Computed values

crystal, symmetry, case, theory, result, experimental value
ZrPt2Cu, P4/mmm, -, DFT (r2SCAN), density 14.38 g/cc; E_compound − E_competing phases 161 meV/atom; energy of cohesion 5.96 eV atom⁻¹; electronic density of states at the Fermi level N(E_F) 0.64 per eV per atom, -
tetragonal AgGaS2, -, -, r2SCAN+rVV10, density 4.73 g/cc; E_compound − E_competing phases -61 meV/atom; energy of cohesion 3.71 eV atom⁻¹, density 4.702 g/cm³ (298 K)
HfF4, I4/mmm, non-spin-polarized, DFT (r2SCAN), density 6.39 g/cc; energy of cohesion 5.92 eV atom⁻¹, "HfF4 (C2/c): cohesive energy 5.97 eV per atom (heats of formation); HfF4 (monoclinic, C2/c): density 7.1 g/cm³ (298 K)"
CdAl2O4, R3m, -, DFT (r2SCAN), density 5.05 g/cc; energy of cohesion 5.44 eV atom⁻¹, -
Sc3InS6, Fdd2, -, r2SCAN+rVV10, density 3.42 g/cc; E_compound − E_competing phases 35 meV/atom; energy of cohesion 5.19 eV atom⁻¹, -
stannite Cu2ZnGeS4, -, -, DFT (r2SCAN), density 4.41 g/cc; E_compound − E_competing phases -1 meV/atom; energy of cohesion 3.68 eV atom⁻¹, "density 4.354 g/cm³ (stannite, 300 K, X-ray)"
Sr3Zr4Ge(AsO4)8, Cm, -, r2SCANh, density 4.08 g/cc; E_compound − E_competing phases 61 meV/atom, -
AuV2S4, Cm, -, r2SCAN+rVV10, density 5.98 g/cc; E_compound − E_competing phases 95 meV/atom; energy of cohesion 4.56 eV atom⁻¹; electronic density of states at the Fermi level N(E_F) 0.31 per eV per atom, -
1T-PtSe2, -, -, r2SCAN+rVV10, density 9.23 g/cc; E_compound − E_competing phases -106 meV/atom; energy of cohesion 4.28 eV atom⁻¹; electronic density of states at the Fermi level N(E_F) 0.08 per eV per atom, density 9.53 g/cm³
La5In3, I4/mcm, -, r2SCAN+rVV10, density 6.65 g/cc; E_compound − E_competing phases -8 meV/atom; energy of cohesion 4.18 eV atom⁻¹; electronic density of states at the Fermi level N(E_F) 0.79 per eV per atom, -
Pd4PbSb3, P-6m2, -, DFT (r2SCAN), density 9.90 g/cc; E_compound − E_competing phases 15 meV/atom; energy of cohesion 3.76 eV atom⁻¹; electronic density of states at the Fermi level N(E_F) 0.37 per eV per atom, -
Pb7Bi4Se13, C2/m, -, r2SCAN+rVV10, density 7.87 g/cc; E_compound − E_competing phases 6 meV/atom; energy of cohesion 3.36 eV atom⁻¹, "density 7.96 g/cm³ (monoclinic, single crystal, 298 K, X-ray density)"
Fe2CoB2, P4/mbm, -, DFT (r2SCAN), density 7.39 g/cc; E_compound − E_competing phases 25 meV/atom; energy of cohesion 5.51 eV atom⁻¹; electronic density of states at the Fermi level N(E_F) 0.51 per eV per atom, -
Na2HfS3, C2/m, -, r2SCAN+rVV10, density 4.38 g/cc; E_compound − E_competing phases -190 meV/atom; energy of cohesion 4.77 eV atom⁻¹, -
Mg2HfZr2, I4/mmm, -, DFT (r2SCAN), density 5.99 g/cc; E_compound − E_competing phases -3 meV/atom; energy of cohesion 4.26 eV atom⁻¹; electronic density of states at the Fermi level N(E_F) 0.69 per eV per atom, -
chalcopyrite LiInTe2, -, -, r2SCAN+rVV10, density 4.79 g/cc; E_compound − E_competing phases -31 meV/atom; energy of cohesion 3.07 eV atom⁻¹, density 4.87 g/cm³ (tetragonal)
Ba2GaN, Cmcm, -, DFT (r2SCAN), density 5.23 g/cc; E_compound − E_competing phases 199 meV/atom; energy of cohesion 3.35 eV atom⁻¹; electronic density of states at the Fermi level N(E_F) 0.63 per eV per atom, -
Mn2Ir, Cmcm, -, DFT (r2SCAN), density 12.10 g/cc; E_compound − E_competing phases -9 meV/atom; energy of cohesion 4.94 eV atom⁻¹; electronic density of states at the Fermi level N(E_F) 0.45 per eV per atom, -
Ag2HgS2, C2/m, -, r2SCAN+rVV10, density 7.03 g/cc; E_compound − E_competing phases 13 meV/atom; energy of cohesion 2.80 eV atom⁻¹, "Ag2HgS2 (imiterite, P21/c): density 7.846 g/cm³ (calculated from cell, X-ray)"
AlB2-type BaGa2, P6/mmm, -, DFT (r2SCAN), density 5.31 g/cc; E_compound − E_competing phases -52 meV/atom; energy of cohesion 3.15 eV atom⁻¹; electronic density of states at the Fermi level N(E_F) 0.61 per eV per atom, -
ZrRh3B, Pm-3m, -, DFT (r2SCAN), density 9.81 g/cc; E_compound − E_competing phases 37 meV/atom; energy of cohesion 6.42 eV atom⁻¹; electronic density of states at the Fermi level N(E_F) 0.02 per eV per atom, -
ScHf6N8, Fm-3m, -, DFT (r2SCAN), density 11.32 g/cc; E_compound − E_competing phases 28 meV/atom; energy of cohesion 7.34 eV atom⁻¹; electronic density of states at the Fermi level N(E_F) 0.12 per eV per atom, -
ZrTa3C4, R-3m, -, DFT (r2SCAN), density 12.28 g/cc; E_compound − E_competing phases 4 meV/atom; energy of cohesion 8.29 eV atom⁻¹; electronic density of states at the Fermi level N(E_F) 0.28 per eV per atom, -
LuTiTaO6, Pna21, -, DFT (r2SCAN), density 8.07 g/cc; E_compound − E_competing phases -6 meV/atom; energy of cohesion 7.24 eV atom⁻¹, -
Nb3SbTe3, P63/m, -, DFT (r2SCAN), density 7.13 g/cc; E_compound − E_competing phases 3 meV/atom; energy of cohesion 4.59 eV atom⁻¹; electronic density of states at the Fermi level N(E_F) 0.35 per eV per atom, -
NaNi2O4, Pc, -, DFT (r2SCAN), density 4.43 g/cc; E_compound − E_competing phases 7 meV/atom; energy of cohesion 4.37 eV atom⁻¹, -
2H-MoSe2, P63/mmc, -, rev-vdW-DF2, density 6.85 g/cc; E_compound − E_competing phases -266 meV/atom, density 6.9 g/cm³ (2H)
Bi3O2S3, I4/mmm, -, r2SCAN+D4, density 7.61 g/cc; E_compound − E_competing phases 32 meV/atom, -
HfZr2N4, Pnma, -, DFT (r2SCAN), density 8.47 g/cc; E_compound − E_competing phases 50 meV/atom; energy of cohesion 7.05 eV atom⁻¹, -
Fe7Ni5, Cmmm, -, DFT (r2SCAN), density 8.35 g/cc; E_compound − E_competing phases 34 meV/atom; energy of cohesion 4.72 eV atom⁻¹; electronic density of states at the Fermi level N(E_F) 0.65 per eV per atom, -
olivine-type Cd2GeO4, Pnma, -, r2SCAN+rVV10, density 6.30 g/cc; E_compound − E_competing phases -14 meV/atom; energy of cohesion 4.16 eV atom⁻¹, "density 6.4 g/cm³ (olivine, direct density measurement)"
Sc6Sn2O, P-3m1, -, r2SCAN+rVV10, density 4.89 g/cc; E_compound − E_competing phases -1 meV/atom; energy of cohesion 5.09 eV atom⁻¹; electronic density of states at the Fermi level N(E_F) 0.57 per eV per atom, -